Computed values

compound	space group	case	method	remark	result
potassium cadmium tin iodide (K2CdSnI6)	R3	-	r2SCANh	-	computed min. direct gap 2.449 eV
Fe3Ag5CoNi intermetallic	Pm	-	PET-OMat-S (machine-learned potential)	without LO-TO splitting	highest-frequency Γ mode without LO–TO splitting 215 cm⁻¹
silver scandium aluminum selenide (AgSc4AlSe8)	P-42m	uniaxial strain ε = +2.4% along [100]	DFT (PBEsol)	-	volume 27.6 Å^3/atom
yttrium scandium indium nitride (YSc2In3N6)	Cm	-	DFT-LDA	doubtful: it includes the strain energy of another functional's geometry	heat of formation -1.29 eV atom⁻¹